First-principles data

Within rev-vdW-DF2, CH3Cl adsorbed on the Al/Ru-terminated RuAl(110) surface is found to have a closest Cl(ads)–Ru(surf) contact of 2.49 angstrom, a longest C–H bond in the adsorbed species of 1.10 angstrom and a C–Cl bond length in the adsorbate of 1.82 angstrom.